Simulation summary

Compound  Space group  Theory  Result
Cu6TiSc5  Immm  r2SCAN meta-GGA  ρλ product along the least favorable axis 19.6 ×10⁻¹⁶ Ω m²
Al4Ga3MgCa2  P-4m2  r2SCAN meta-GGA  ρλ product along the least favorable axis 80.0 ×10⁻¹⁶ Ω m²
AuPd5Sc2  Pbam  r2SCAN meta-GGA  ρλ product along the least favorable axis 25.5 ×10⁻¹⁶ Ω m²
MnAgF5  C2/c  r²SCAN+U  ρλ product along the least favorable axis 148 ×10⁻¹⁶ Ω m²; spin polarization of the current 100 %
SnCa2As2  P4/mbm  r²SCAN+rVV10  ρλ product along the least favorable axis 29.8 ×10⁻¹⁶ Ω m²
SnRu5Sc6  Immm  r2SCAN meta-GGA  ρλ product along the least favorable axis 33.9 ×10⁻¹⁶ Ω m²
Ge4SbTe5  Immm  r²SCAN+rVV10  ρλ product along the least favorable axis 22.2 ×10⁻¹⁶ Ω m²
AuPtY  I4mm  r2SCAN meta-GGA  ρλ product along the least favorable axis 21.3 ×10⁻¹⁶ Ω m²
EuGe2VO7  C2  r²SCAN+U  ρλ product along the least favorable axis 544 ×10⁻¹⁶ Ω m²; spin polarization of the current 100 %
TaLaSi3  P6_3/mmc  r2SCAN meta-GGA  ρλ product along the least favorable axis 25.0 ×10⁻¹⁶ Ω m²
HfCuAu  I4mm  r2SCAN meta-GGA  ρλ product along the least favorable axis 29.0 ×10⁻¹⁶ Ω m²; spin polarization of the current -2 %
Au2Pd4Ti  C2/m  r2SCAN meta-GGA  ρλ product along the least favorable axis 16.7 ×10⁻¹⁶ Ω m²
ZnRh3Ca2Ge4  P-4m2  r2SCAN meta-GGA  ρλ product along the least favorable axis 22.1 ×10⁻¹⁶ Ω m²
AlY2Se  Cmcm  r2SCAN meta-GGA  ρλ product along the least favorable axis 41.0 ×10⁻¹⁶ Ω m²
SnAuPdLa  P6_3mc  r2SCAN meta-GGA  ρλ product along the least favorable axis 17.1 ×10⁻¹⁶ Ω m²
Al3Ga2Sr2  C2/m  r2SCAN meta-GGA  ρλ product along the least favorable axis 30.9 ×10⁻¹⁶ Ω m²
ordered La2Ga0.5Al0.5  C2/m  r2SCAN meta-GGA  ρλ product along the least favorable axis 41.5 ×10⁻¹⁶ Ω m²
CoMgLa  Cmcm  r2SCAN meta-GGA  ρλ product along the least favorable axis 56.6 ×10⁻¹⁶ Ω m²
ordered Ti2In0.5Ga2.5  P4/m  r2SCAN meta-GGA  ρλ product along the least favorable axis 20.5 ×10⁻¹⁶ Ω m²
Ir2BaP2  I4/mmm  r2SCAN meta-GGA  ρλ product along the least favorable axis 16.6 ×10⁻¹⁶ Ω m²
La4GeSe2S  Imma  r²SCAN+rVV10  ρλ product along the least favorable axis 23.7 ×10⁻¹⁶ Ω m²
Rh5Nb2Zr  Pbam  r2SCAN meta-GGA  ρλ product along the least favorable axis 22.4 ×10⁻¹⁶ Ω m²
Sc3CSb  Cmcm  r2SCAN meta-GGA  ρλ product along the least favorable axis 66.4 ×10⁻¹⁶ Ω m²
SnAu2Pd9  P4/mmm  r2SCAN meta-GGA  ρλ product along the least favorable axis 14.7 ×10⁻¹⁶ Ω m²